First-principles data

* amorphous Al2O3 with 7.2 OH per nm², carrying the product of MoF6 → MoF5* + F* (with one of the surface's O pulled off it and onto the Mo in the product's settled form, so that the unit has no bond to the surface), H2 adsorbed, 1.11 nm² surface unit cell: r2SCAN+rVV10 (remark: one patch of a glass that a learned potential made; the precursor's own reaction is doubtful; the slab has a lower form) minimum interatomic distance between H of the adsorbed molecule and Al of the substrate surface 2.56 Å, q<sub>Bader</sub> of the adsorbed molecule 0.00 e